[DFT-r2SCAN] Hg₂Mg₃S₄Se (R3m): min. optical phonon freq. at Γ (imag. as negative) = 19.84 cm^-1